Computed values

[HSE06+D3(BJ)] O vacancy near the a-HfO2/monolayer-WSe2 interface, site in the amorphous HfO2 film, 6.3 Å off interface 2, CN = 3 (Hf) (remark: one site in one model; one charge is only metastable; the defect moves or rebonds away from this site; not converged with the cell's size; a lower structure may be missing; this method missed its lab check; includes rebonding): vertical level above valence band of monolayer WSe2 (charge +1 to +2) = -0.32 eV, mass-weighted atomic displacement on charge capture or emission, ΔQ (+2/+1) = 29.4 amu^½ Å